## Ti$_2$PdAl$_3$ (R-3m), at the lattice parameters of Zr$_2$PdAl$_3$
HSE06 results
frequency of the lowest Γ-point optical mode (negative values denote imaginary frequencies): 101.5 cm^-1

## Ir$_4$CuAl$_3$ (P4/mmm)
r2SCAN+rVV10 results
D(E) averaged from about 0.2 eV below to about 0.2 eV above E$_F$: 0.305 states/eV per atom

## Ag2AlGaS4 (I-4)
r2SCAN results
hole conductivity effective mass (directional harmonic mean): 0.758 m_0

## Zn$_2$Zr$_3$O$_8$ (C2/m)
SevenNet-0 (machine-learned potential) results
remark: without LO-TO splitting
highest phonon wavenumber at q = 0 (without LO–TO splitting): 635 cm^-1